Simulation summary

Task: estimate the PBE+D3(BJ) result for Hf2S2TeSe in P3m1 (+1.2% biaxial strain in the (0001) plane).
Answer: electronic density of states near the Fermi level (within about 0.4 eV) 0.145 states/eV per atom, E_strain 2.347 meV/atom and avg. in-plane stress (+ = tension) 1.489 GPa

Q: What does DFT (LDA) give for Ge3Bi2Te6 in R3m (+1% biaxial strain in the (0001) plane, other dimensions held)?
A: The electronic density of states near the Fermi level (within about 0.4 eV) is 0.242 states/eV per atom, the E_strain is 1.814 meV/atom and the avg. in-plane stress (+ = tension) is 1.015 GPa.